Simulation summary

At the HSE level, the (110) CaRhZn surface (Pnma) (11.1 Å thick film) (remark: doubtful: it includes the strain energy of another functional's geometry) shows a surface energy σ of 1.1 J/m^2.
According to PET-OMat-S (machine-learned potential), RhNi3Al4 (P4/mmm) (remark: without LO-TO splitting) has a highest phonon wavenumber at q = 0 (without LO–TO splitting) of 374 cm^-1.
At the r²SCAN level, a neutral Ta self-interstitial (Taᵢ) in Ta₃RuSe₈ (Cm) (24-atom simulation cell, with respect to the elemental phases) (remark: doubtful: it includes the strain energy of another functional's geometry) shows an E_f of 0.3 eV.
According to r²SCAN, the (001) surface of CoNi2Al4 (C2/m) (12.4 Å film) has a surface energy σ of 2.5 J/m^2.
According to HSE, Al at the Mo position (AlMo) in A15 Mo₃Sn (1 out of 24) has a substitutional energy of 0.4 eV.
At the optPBE-vdW level, Te at the Ag position (TeAg) in AgC₂N₃ (Pnma) (1 out of 8) shows a largest atomic spin magnetic moment of 0.285 Bohr magnetons.
According to r2SCAN+SOC, the (110) Pb₃S₂I₂ surface (C2/m) (12.3 Å thick film) has an electron affinity χ of 3.8 eV.
According to GGA-PBEsol, the (100) Fe₂PdNi₂ surface (P4/mbm) (10.1 Å thick film) has an electronic density of states near the Fermi level (within about 0.2 eV) of 0.885 states/eV per atom, a spin polarisation near the Fermi level of -64.37 % and a largest atomic spin magnetic moment of 2.974 Bohr magnetons.